First-principles data

the gas-phase dissociative ionization e⁻ + YBr2 → YBr + Br⁺ + 2 e⁻ | PBE0-D3(BJ)//ωB97X-D3(BJ) (remark: not checked against measurements) | thermochemical threshold energy at 0 K 16.25 eV
gas-phase ion-pair formation e⁻ + Ru(dmbd)(CO)3 → Ru(dmbd)(CO)2⁻ + CO⁺ + e⁻, dmbd: 2,3-dimethylbutadiene | PBE0-D3(BJ)//ωB97X-D3(BJ) (remark: not checked against measurements) | thermochemical threshold energy at 0 K 14.59 eV
(2×2)-O/Ru(0001) (0.25 ML, hcp hollow), surface Ru atom (bonded to 9 Ru, and to Br of the adsorbate; 1.2 Å below the adsorbate-free surface's top heavy atom) beside reacted Br2 (split into 2 × Br (on Ru)), coverage 0.99 per nm² | r²SCAN ΔSCF on r²SCAN+rVV10 geometries (remark: other products may be lower) | core-level Ru 3d5/2 binding energy (from the Fermi level, calibrated to one measured line) 279.53 eV | core-level Ru 3d5/2 binding-energy shift (relative to the substrate's own line) -0.46 eV | initial-state part of the Ru 3d5/2 shift (relative to the substrate's own line) -0.39 eV | final-state (screening) part of the Ru 3d5/2 shift (relative to the substrate's own line) -0.07 eV
perovskite SrTiO₃/SrHfO₃ (111) superlattice, 1 and 3 cation planes in turn, stress-free, space group P21/c | r²SCAN+rVV10 (remark: not checked against measurements) | share of O in the valence band edge 0.95 | share of Ti in the conduction band edge 0.75 | share of Hf in the conduction band edge 0.15 | share of O in the conduction band edge 0.06
β-gallia (space group C2/m), Clᵢ, in the lowest form on its migration path | r2SCAN (remark: a rival form or path lies close; not checked against measurements) | relaxation volume (charge +1, Fermi level at the valence band top) 19.4 Å³ | relaxation volume (charge +1, Fermi level at the conduction band bottom) 26.6 Å³
N solute at the Σ11 (332)/[11̄0] symmetrical tilt grain boundary of bcc Mo, one solute atom per 0.93 nm² | RPBE (remark: only its sign in r2SCAN was checked against measurements) | Rice-Wang change in the work of separation per solute atom (negative if embrittling) (solute at its most stable site on either fracture surface) -0.30 eV
SiMe3(NEt2) adsorbed on amorphous SiO2 with 4.1 OH per nm², coverage 0.69 per nm², intact | rev-vdW-DF2//r²SCAN+rVV10 (remark: the same calculation in r2SCAN+rVV10 missed its lab check; one small patch, and a learned potential made the glass; the surface is metastable, as it has a lower form; at best metastable, as a reacted form is lower in r2SCAN+rVV10) | adsorption energy (negative if bound) -1.00 eV
aluminum-doped SiGe (F-43m) with a dopant concentration of 8.7×10²⁰ atoms/cm³ (3.7% of the silicon replaced), ordered alloy, periodic array of neutral dopants, at the undoped r2SCAN lattice, no spin-orbit coupling | TASK on r²SCAN geometries (remark: the same calculation in HSE06 missed its lab check) | theoretical change in the band gap (undoped host with as many holes in jellium) 0.021 eV | optical effective mass (undoped host with as many holes in jellium) 0.302 m_e | unscreened plasma energy (undoped host with as many holes in jellium) 1.99 eV
the C11b MoSi2(110) / 2.8 O atoms per nm² / C11b MoSi2(110) junction, listed from the bottom up, close-packed rows parallel | RPBE (remark: the same calculation in r2SCAN missed its lab check; an idealized interface) | work of separation (at the weakest cut) 2.30 J/m²
3C-gallium monophosphide, O_P, in its lowest form at each charge | r2SCAN (remark: not checked against measurements) | transition level above valence band (+1/0) 1.04 eV | pressure coefficient of the transition level's height above the valence band (+1/0) -14 meV/GPa | pressure coefficient of the transition level's depth below the conduction band (+1/0) -5 meV/GPa [measured: GaP (F-43m): defect level above the valence band = 1.452 eV (for O, deep donor, 0/+ transition, O on P site)]
sublimation Zn2(C6H14NO)2(Et)2(s) → Zn2(C6H14NO)2(Et)2(g) (C6H14NO has SMILES CC([O-])CCN(C)C), molecular crystal, space group P-1, 2 formula units per primitive cell | r²SCAN-D4//rev-vdW-DF2 (remark: the same calculation in rev-vdW-DF2 missed its lab check on differences between like compounds; the volume may be wrong, to judge by measurements) | static sublimation energy (no vibrations) 124.1 kJ/mol | sublimation enthalpy at 298 K 120.3 kJ/mol | D4 dispersion part of the static sublimation energy 81.2 kJ/mol
a free-standing (001) film of 6 cation layers cut from polar orthorhombic (Pca21) HfO2, polar axis c, 1×2 cell, with 3 × (OH⁻ added on the positive face and H⁺ added on the negative face) per 52 Å² cell | r²SCAN+rVV10 (remark: the same calculation in HSE06 missed its lab check; sensitive to the arrangement of H; the k-mesh can miss a band edge) | ionisation energy (from the bulk band edge, polarization's positive face) 7.45 eV | ionisation energy (from the bulk band edge, polarization's negative face) 6.72 eV